Simulation summary

Within HSE06@PBE, CsRbO (F-43m) (-1% biaxial strain in the (001) plane) is found to have a calculated VBM–CBM gap of 3.14 eV.